formula  space group  system  theory  remark  result
ScGe2SbS5  P3m1  (0001) biaxial strain, ε∥ = +2%, ε⊥ = 0  rev-vdW-DF2  -  calculated electronic band gap 0.83 eV
Pd-In-Sn compound Pd9In2Sn  P-3m1  -  SCAN  doubtful  density of states within about 0.4 eV of the Fermi energy 0.560 states/eV per atom
MnFe3B4  Pm  +2% biaxial strain in the (001) plane  DFT (PBEsol)  -  net magnetic moment μ 0.65 μB/atom
ordered Hf0.5Ti0.5N  P4/mmm  -  WC  -  density of states within about 0.2 eV of the Fermi energy 0.401 states/eV per atom; Fermi-surface average of vF 7.465 10⁵ m/s